DFT results

| Formula | Symmetry | System | Functional | Remark | Result |
|---|---|---|---|---|---|
| gaseous SnCp | - | name: (cyclopentadienyl)tin | ωB97X-D3(BJ) | - | shortest center-to-ligand Sn-C distance 2.383 Å; longest Sn–C distance from the central atom to a ligand 2.991 Å |
| Al(CH3)2F* → Al(CH3)2* + F* on Mo(111) | - | - | optB88-vdW//rev-vdW-DF2 | the same calculation in rev-vdW-DF2 missed its lab check | reaction barrier measured from the adsorbed reactant 0.76 eV; apparent activation barrier, referenced to the gas-phase reactant -2.14 eV |
| AlH adsorbed on Ir(111) | - | - | RPBE//rev-vdW-DF2 | the same calculation in rev-vdW-DF2 missed its lab check | E_f relative to Al(s) and H2(g) -1.41 eV |
| amorphous ternary oxide containing indium and zinc in a mole ratio of 2 to 1 | - | Zn atom (bonded to 4 O and 1 H; to 5 O without the defect; 1.74 Å from the defect) at interstitial H (charge -1; as H on metal; nearest metals Zn at 1.6 Å, Zn at 1.7 Å, In at 3.0 Å, Zn at 3.3 Å and In at 3.4 Å) | r2SCAN | such values missed their lab check; a learned potential made the glass; usually not the lowest form at this charge | ⁶⁷Zn C_Q 12.5 MHz; asymmetry ηQ of the quadrupole coupling tensor 0.24 |
| Co(SiH3)(CO) + CO dissociation channel of the isolated Co(SiH3)(CO)2 molecule | - | - | PBE0-D3(BJ)//ωB97X-D3(BJ) | not checked against measurements; a ground state's spin is unsure | BDE at 0 K 1.00 eV |
| gas-phase abstraction Al(CH3CH(CH3)O)(CH3)2 + OH → Al(CH3CH(CH3)O)(CH2)(CH3) + H2O | - | - | PBE0-D3(BJ)//ωB97X-D3(BJ) | - | heat of reaction ΔH at 298 K -75.3 kJ mol⁻¹ |
| reaction Ru(CO)2(N2)(g) + e⁻ → Ru(CO)(N2)⁻(g) + CO(g) | - | - | B2GP-PLYP-D3(BJ)//ωB97X-D3(BJ) | not checked against measurements | 0 K thermochemical limit for the reaction 0.50 eV |
| Cu(111) (clean) vs. a-SiO2 (4.1 OH nm⁻²) | - | initial uptake of (cyclopentadienyl)trimethoxohafnium after the inhibitor bis(dimethylamino)dimethylsilane (100 Pa; a full layer wherever it stays), precursor pressure of 10 Pa | transition-state theory on rev-vdW-DF2//r2SCAN+rVV10 (no better than guessing on published processes) | this method missed its lab check on sticking probabilities; first steps on ideal surfaces, not a film's selectivity; one patch of a glass that a learned potential made; the limits are for a further step that takes 1 s or no time; the slab has a lower form; this approach missed its lab check on selectivity; uptake on SiO2 is rough | lower limit of the common logarithm of the Cu(111)-to-SiO2 uptake-rate ratio at 150 °C 4.8; lower limit of the common logarithm of the Cu(111)-to-SiO2 uptake-rate ratio at 250 °C 2.2; upper estimate of log10 of the uptake rate on Cu(111) relative to SiO2 at 150 °C 6.0; upper estimate of log10 of the uptake rate on Cu(111) relative to SiO2 at 250 °C 5.3 |
| O at the coincidence interface of Rh(111) with N-terminated WC-type TaN(0001) | - | one solute atom per 1.00 nm², matched at 16:13 surface cells, rotated by 13.9°, TaN strained by 1.5% and 1.5% | r2SCAN | not checked against measurements; an idealized interface, with no sites tried inside the TaN; the fracture surfaces are metastable; the host has moments that may be an artifact | free-surface segregation energy from an interstitial site in bulk Rh (negative if bound), solute on the TaN fracture surface -4.59 eV |
| MoO2Cl2 | Cc | - | RPBE//rev-vdW-DF2 | not checked against measurements; has imaginary modes | enthalpy of formation at 298 K, harmonic phonons, from solid Mo with O2 gas at 1 bar and Cl2 gas at 1 bar -1.368 eV per atom |
| formation of W(OH)ClF4 from WOF4 and HCl via gas-phase addition | - | - | CCSD(T)//ωB97X-D3(BJ) | not checked against measurements; its basis overbinds saddles with such heavy atoms, so the barrier is probably too low | H(TS) − H(separated reactants) at 298 K on the singlet (S = 0) surface 91.6 kJ mol⁻¹ |
| bare Cu(111) | - | reaction MoO2Cl2 → MoO2Cl* + Cl* at a full inhibitor layer of pyridine (bound by pyridine → C5H4N* + ½ H2; 4.7 per nm²), less one molecule per cell,, 1.48 nm² cell, gas at 10 Pa | transition-state theory on optB88-vdW//r2SCAN+rVV10 | not checked against measurements; the inhibitors move aside, over an unknown barrier; with estimated vibrations | Arrhenius Ea of the reaction from the adsorbed state at 400 °C 0.46 eV; log10[k(400 °C)/s⁻¹] for the adsorbed precursor state reacting 9.7; log10 of the back-reaction rate constant in s⁻¹ at 400 °C 7.3; log10 of forward reaction events per site per second at 400 °C, disregarding the reverse reaction 4.1 |
| pristine Co(0001) | - | reaction Ru(EtCp)2 → Ru(EtCp)* + EtCp* (Ru(EtCp)2 = bis(ethylcyclopentadienyl)ruthenium) at a full inhibitor layer of aniline (bound by aniline → C6H6N* + ½ H2; 2.0 per nm²), supercell area 1.47 nm², p_gas = 10 Pa | transition-state theory on r2SCAN+rVV10 | not checked against measurements; from a constrained structure, not a true saddle; the inhibitors move aside, over an unknown barrier; with estimated vibrations | log10(A / s⁻¹) for the reaction from the adsorbed state at 250 °C 13.1; log10[k(250 °C)/s⁻¹] for the adsorbed precursor state reacting -4.0 |
| amorphous ternary oxide containing gallium and zinc in a mole ratio of 5 to 1 | - | 20 non-hydroxyl O atoms (those within 4 Å of the defect) at an O vacancy holding two H (charge +2; as one H on metal and a hydroxyl; the missing O was bonded to 2 Ga and 2 Zn; nearest metals Ga at 1.8 Å, Zn at 2.2 Å, Ga at 2.3 Å, Zn at 2.5 Å and Ga at 3.2 Å) | r2SCAN | not checked against measurements; a learned potential made the glass; without the cell's charged background, about 0.2 eV higher per unit of positive charge | mean O 1s binding energy shift in the initial-state approximation, relative to the same atoms without the defect 0.29 eV |
| o-HfO2 | Pca2_1 | P_i center, dopant-favourable growth limit, μ_P − μ_P(elemental) = 0 eV | r2SCAN with HSE06 band edges | a lower state may be missing; not checked against measurements | formation energy E_f of the defect with charge +3 for a Fermi level at the top of the valence band -4.15 eV; formation energy E_f of the defect with charge +2 for a Fermi level at the top of the valence band 0.02 eV; formation energy E_f of the defect with charge +1 for a Fermi level at the top of the valence band 2.73 eV; formation energy E_f of the defect with charge 0 for a Fermi level at the top of the valence band 6.88 eV; formation energy E_f of the defect with charge -1 for a Fermi level at the top of the valence band 10.21 eV; formation energy E_f of the defect with charge -2 for a Fermi level at the top of the valence band 15.14 eV |
| reaction CH3C* → CH3* + C* on MnP-type RhSi(011) | - | - | non-spin-polarized r2SCAN+rVV10//rev-vdW-DF2 | the same calculation in rev-vdW-DF2 missed its lab check; these minima needn't be the lowest | forward activation energy from the local minimum immediately preceding the transition state 1.821 eV; reverse activation energy relative to the adjacent product-side local minimum 1.357 eV |
| unpassivated clean GaN(10-10) surface | - | neutral Ca atom on Ga's site, lateral cell area of 1.32 nm² | r2SCAN+rVV10 | this method missed its lab check; includes a rearrangement of the surface | segregation energy from the sixth atomic layer to the top atomic layer, negative if favourable -2.91 eV |
| amorphous In-Ga-Zn oxide (In:Ga:Zn = 2:3:1) | - | O atom (bonded to 2 In, 1 Ga and 1 Zn at 1.86 to 2.30 Å), defect-free, quenched sample 1 | HSE06 on r2SCAN geometries | such values missed their lab check; a learned potential made the glass | ¹⁷O quadrupole coupling constant (C_Q) -1.35 MHz |
| a-Si3N4 slab terminated by NH2 (4.3 nm⁻²) and NH (4.3 nm⁻²) | - | reaction N-H* + Mo(NtBu)2(NMe2)2 → N-Mo(NtBu)(NHtBu)(NMe2)2* (Mo(NtBu)2(NMe2)2 = bis(tert-butylimido)bis(dimethylamido)molybdenum), supercell area 2.33 nm², p_gas = 10 Pa | transition-state theory on ωB97M-V//r2SCAN+rVV10 | r2SCAN+rVV10 missed its lab check on sticking probabilities; a lower path may exist; its edge-sharing tetrahedra may be unusually reactive; one patch of a glass that a learned potential made; the slab has a lower form; with estimated vibrations | log10[k(250 °C)/s⁻¹] for the adsorbed precursor state reacting -5.8 |
| W | Im-3m | under hydrostatic tension | PBEsol | past the first instability in r2SCAN | mean stress σm in hydrostatic tension at 12% mean normal strain 52.7 GPa; mean stress σm in hydrostatic tension at 14% mean normal strain 54.0 GPa; mean stress σm in hydrostatic tension at 16% mean normal strain 54.2 GPa; mean stress σm in hydrostatic tension at 18% mean normal strain 53.7 GPa; mean stress σm in hydrostatic tension at 20% mean normal strain 52.5 GPa |
| gas-phase ion-pair formation e⁻ + BCl(NMe3) → B(NMe3)⁺ + Cl⁻ + e⁻ | - | - | PBE0-D3(BJ)//ωB97X-D3(BJ) | not checked against measurements | 0 K thermochemical limit for the reaction 6.61 eV |
| alpha-quartz SiO2 | P3_221 | O_i-Ge_Si pair, charge -1, spin 1/2, about C1 symmetry, nucleus: Si with 4 O at 1.60 to 1.62 Å, 4.25 Å from the atom with the most spin | PBEsol on HSE06 geometries | - | integrated spin magnetization in the atom's Voronoi volume 0.000 electrons |
| polar Pca2₁ Hf0.5Zr0.5O2 containing Ca on 3.12% of cation sites together with compensating O-site vacancies on 1.56% of O sites | - | ε_biax = +2%, (001) film, one Zr16Hf15CaO63 SQS, monodomain, axes: 1 long, 3 along P (P = 0 in fluorite) | LDA | not checked against measurements | piezoelectric tensor component e33 -2.00 C/m2; piezoelectric tensor component e31 -1.93 C/m2; piezoelectric tensor component e32 -1.68 C/m2; piezoelectric tensor component e15 -0.38 C/m2; piezoelectric tensor component e24 0.55 C/m2 |
| MgCu2-type SrAl2 | - | relaxed using the r2SCAN functional | LAK + Boltzmann transport with a constant mean free path | not checked against measurements | Δρ⊥/ρ0 (orbital, averaged over three axes, Bλ = 100 T·nm) 1.3 %; Δρ⊥/ρ0 (orbital, averaged over three axes, Bλ = 1000 T·nm) 43 %; orbital magnetoresistance with field parallel to current (average of three axes, B times mean free path = 100 T nm) 0.46 %; orbital magnetoresistance with field parallel to current (average of three axes, B times mean free path = 1000 T nm) 9.2 % |